First-principles data

Calculations on Se substituting for S in KFeS2 (C2/c) (1 in 16) with PBE0 (remark: doubtful) yield a net spin moment of the cell of 0.000 μB.
Calculations on a neutral P vacancy (V(P)) (site 2 of 3) in ordered InP₀.₆As₀.₄ (Cm) (simulation box of 30 atoms) with DFT (r2SCAN) (remark: doubtful: the moment doesn't fit the electron count, so bands are partly filled on this k-mesh) yield a net spin moment of the cell of 0.657 μB and a largest spin moment on one atom of 0.062 μB.
With DFT (r2SCAN), we obtain for Sb substituting for S (3-fold site) in a sheet of Bi2S3 (1 in 18) a net spin moment of the cell of 1 μB and a largest spin moment on one atom of 0.361 μB.
With revPBE+D3(BJ), we obtain for O on the F site (O(F)) (2-fold site) in F₆KMg₂Na (P4/mmm) (doped with 16.7% oxygen) a net spin moment of the cell of 1 μB and a largest spin moment on one atom of 0.976 μB.
Calculations on Cl on the S site (Cl(S)) in marcasite ferrous disulfide (Pnnm) (+2% biaxial strain in the (001) plane, 1/16 doping) with TPSS yield a net spin moment of the cell of 1.001 μB and a largest spin moment on one atom of 0.247 μB.
With PBEsol+D3(BJ), we obtain for a neutral Cl vacancy (V(Cl)) in α-anhydrous magnesium chloride (simulation box of 36 atoms) (remark: doubtful: a missing or small moment may come from starting with too little spin, or none) a net spin moment of the cell of 0.000 μB and a largest spin moment on one atom of 0.000 μB.
Calculations on N on the O site (N(O)) (site 4 of 4) in Ge₂O₈PbSi (C2) (doped with 12.5% nitrogen) with PBE+D3 yield a net spin moment of the cell of 1 μB and a largest spin moment on one atom of 0.986 μB.
With RPBE, we obtain for a neutral Mg vacancy (5-fold site) in Mg4SnSiO8 (P2/m) (28-atom cell) a net spin moment of the cell of 2 μB and a largest spin moment on one atom of 0.463 μB.
Calculations on a neutral Se antisite on the Br site (Se(Br)) in antimony selenide bromide (Pnma) (simulation box of 24 atoms) with PBE+D3(BJ) (remark: doubtful: the moment doesn't fit the electron count, so bands are partly filled on this k-mesh) yield a net spin moment of the cell of 0.787 μB and a largest spin moment on one atom of 0.196 μB.
With DFT (PBEsol), we obtain for Cu on the Mg site (Cu(Mg)) (next to 2 As and 3 Br) in AsBr₃Cl₂Mg₄ (P-62m) (doped with 6.25% copper) (remark: doubtful) a net spin moment of the cell of 1.001 μB.
With DFT-LDA, we obtain for Br on the S site (Br(S)) (site 1 of 3) in a sheet of Mo₃S₅Se (doped with 20% bromine) (remark: doubtful) a net spin moment of the cell of 0.001 μB and a largest spin moment on one atom of 0.000 μB.
Calculations on neutral interstitial Ta (Taᵢ) in LaO₈Ta₂Y (P2) (simulation box of 24 atoms) with PW91 yield a net spin moment of the cell of 1 μB and a largest spin moment on one atom of 0.362 μB.
With DFT (PBE), we obtain for a neutral Sb vacancy (V(Sb)) (next to 2 Se and 4 Te) in a sheet of BiSbSeTe₂ (simulation box of 20 atoms) (remark: doubtful: the moment doesn't fit the electron count, so bands are partly filled on this k-mesh) a net spin moment of the cell of 0.558 μB and a largest spin moment on one atom of 0.098 μB.
With PW91, we obtain for C substituting for P (site 3 of 6) in InAl5P6 (P3m1) (4.17% C) (remark: doubtful: the moment doesn't fit the electron count, so bands are partly filled on this k-mesh) a net spin moment of the cell of 0.555 μB and a largest spin moment on one atom of 0.090 μB.
Calculations on a neutral Mg vacancy (V(Mg)) (site 3 of 3) in ordered Mg₀.₅Zn₀.₅O (P3m1) (simulation box of 36 atoms) with WC (remark: doubtful: the moment doesn't fit the electron count, so bands are partly filled on this k-mesh) yield a net spin moment of the cell of 1.899 μB and a largest spin moment on one atom of 0.354 μB.
With PBE+D3, we obtain for Sr on the K site (Sr(K)) (site 1 of 4) in BiK₆S₈Sb (Cm) (doped with 16.7% strontium) a net spin moment of the cell of 0.995 μB and a largest spin moment on one atom of 0.131 μB.
Calculations on Cl on the S site (Cl(S)) (next to 3 Mg and 1 Zn) in CdMg₂S₄Zn (R3m) (1 out of 16) with hybrid DFT (HSE06) (remark: doubtful) yield a net spin moment of the cell of 0.499 μB and a largest spin moment on one atom of 0.101 μB.
Calculations on Hg substituting for Na in NaLi3H4 (Pm-3m) (1 in 8) with LAK yield a net spin moment of the cell of 1 μB and a largest spin moment on one atom of 0.346 μB.
Calculations on In on the Si site (In(Si)) in hafnium(IV) silicate (F-43m) (1 out of 4) with DFT (PBE) yield a net spin moment of the cell of 1 μB and a largest spin moment on one atom of 0.059 μB.
Calculations on Si on the Ga site (Si(Ga)) in a sheet of gallium monoselenide (1 out of 18) with PBEsol+D3(BJ) (remark: doubtful) yield a net spin moment of the cell of 0.287 μB and a largest spin moment on one atom of 0.029 μB.
With DFT-LDA, we obtain for a neutral Ga vacancy (V(Ga)) (site 1 of 5) in ordered GaAs₀.₈Sb₀.₂ (Cm) (simulation box of 30 atoms) (remark: doubtful: the moment doesn't fit the electron count, so bands are partly filled on this k-mesh) a net spin moment of the cell of 0.556 μB and a largest spin moment on one atom of 0.066 μB.
With DFT (PBE), we obtain for Pb on the In site (Pb(In)) (site 1 of 2) in AgCuIn₂Te₄ (I-4) (1 out of 8) (remark: doubtful) a net spin moment of the cell of 0.493 μB and a largest spin moment on one atom of 0.037 μB.
With WC, we obtain for a neutral Se vacancy (V(Se)) (site 3 of 3) in HfSSe₃Sn (P3m1) (simulation box of 24 atoms) (remark: doubtful: the moment doesn't fit the electron count, so bands are partly filled on this k-mesh) a net spin moment of the cell of 1.448 μB and a largest spin moment on one atom of 0.175 μB.
With DFT (PBEsol), we obtain for Al on the Ge site (Al(Ge)) (site 3 of 3) in Ge₃N₈Si₂Sn (Pm) (1 out of 6) (remark: doubtful) a net spin moment of the cell of 0.267 μB and a largest spin moment on one atom of 0.082 μB.